First-principles data

a-InGaO (In:Ga = 1:2), O atom (neighbours Ga at 1.80 Å (which has 4 O), In at 2.10 Å (5 O), In at 2.31 Å (6 O)), pristine structure from quench run 8, 1 eV line broadening, absolute energy scale set by the measured peak of ZnO | LAK with a full core hole on r2SCAN geometries (remark: not checked against measurements; a learned potential made the glass) | O K-edge absorption intensity at the top of peak 1 of 3 (as a cross section): 1.11 Mb | O K-edge absorption cross section at the 2nd of 3 peaks: 0.98 Mb | peak absorption cross section σ_peak at the oxygen K edge (3rd peak out of 3): 0.42 Mb
monolayer of MoS2, then modified (S replaced by 2 O: 8.6 per nm²), recoil ejection of MoO from the surface, collective outward surface-normal recoil of 11.96 eV on MoO with its co-shared ligands, 3 Mo-S, 3 Mo-O and 1 O-Mo substrate bonds, Mo 3.35 Å below the highest atom, 1.40 nm² cell, 0 K, one trajectory, ejecta = kicked atoms and ligands that came along, less those that separated | r2SCAN molecular dynamics | normal kinetic energy of the departing fragment at 125.77 fs: 1.13 eV | normal kinetic energy of the departing fragment at 167.59 fs: 0.63 eV | normal kinetic energy of the departing fragment at 221.59 fs: 0.36 eV
vacuum-separated HfO2 (010) slab containing 6 cation planes and constructed from the non-centrosymmetric orthorhombic structure (space group Pca2_1), polar axis c, 2×1 cell, bare, doped with 2 La for Hf and 1 O vacancy per 53 Å² cell, dopants in the second cation layer at the face with the higher vacuum level before doping | r2SCAN on r2SCAN+rVV10 geometries (remark: not checked against measurements) | solution energy E_sol of La from hexagonal La2O3, with release of monoclinic HfO2: -0.498 eV per La | Δ(ΔE_vac) on doping (higher minus lower vacuum-level face of the undoped film): -0.46 eV
the reaction Cu(hfac)(vtms)(g) + 7/2 N2O(g) → Cu(s) + vtms(g) + 5/4 CF4(g) + 7/4 CO2(g) + 2 CO(g) + 7/2 N2(g) + HF(g), hfac: hexafluoroacetylacetonate, vtms: vinyltrimethylsilane, SiC5H12 | optB88-vdW//rev-vdW-DF2 (remark: this method missed its lab check, putting depositions too far uphill) | reaction energy without zero-point or thermal corrections: -7.47 eV | free energy of reaction, ΔGr, at 200 °C and a partial pressure of 1 bar for each gas: -12.35 eV | free energy of reaction, ΔGr, at 300 °C and a partial pressure of 1 bar for each gas: -13.27 eV | free energy of reaction, ΔGr, at 400 °C and a partial pressure of 1 bar for each gas: -14.19 eV